DFT results

| compound | space group | system | functional | out-of-plane strain normal to (11$\bar{2}$0) [%] |
|---|---|---|---|---|
| ordered YSc$_{0.5}$In$_{0.5}$N$_{2}$ | R3m | +2.4% (11$\bar{2}$0) biaxial strain | DFT (PBEsol) | -1.303 |
| 3R-copper indium oxide | - | +0.75% (11$\bar{2}$0) biaxial strain | DFT (PBEsol) | -0.765 |
| ordered Ta$_{0.5}$Nb$_{0.5}$C | P$\bar{6}$m2 | -1.2% (11$\bar{2}$0) biaxial strain | DFT (PBE) | 0.746 |
| SnSi$_{2}$Ge$_{3}$ | P3m1 | -1.6% (11$\bar{2}$0) biaxial strain | DFT (PBE) | 1.024 |
| zirconium niobium nitride (Zr$_{2}$NbN$_{3}$) | P$\bar{3}$m1 | +2.4% (11$\bar{2}$0) biaxial strain | DFT (PBE) | -1.665 |
| molybdenum tin sulfide (MoSn$_{3}$S$_{8}$) | R$\bar{3}$m | -2.4% (11$\bar{2}$0) biaxial strain | DFT (PBE) | 1.675 |
| Ti2Al3C4 | P63/mmc | -0.5% biaxial strain in the (11-20) plane | DFT (PBE) | 0.283 |
| Ga3NPAs | P3m1 | +2.4% biaxial strain in the (11-20) plane | DFT (PBE) | -1.773 |